Computed values

trigonal Ga3BN2P2 (space group P3m1, trigonal), neutral missing boron atom, pure-element reservoirs, 32-atom supercell | DFT (LDA) (remark: doubtful: it includes the strain energy of another functional's geometry) | ΔE_f 2.97 eV
tetragonal Mg2Pt9Ga (space group P4/mmm, tetragonal), neutral gallium on the magnesium site, pure-element reservoirs, 24-atom supercell | MACE-MPA-0 (machine-learned potential) | ΔE_f 0.55 eV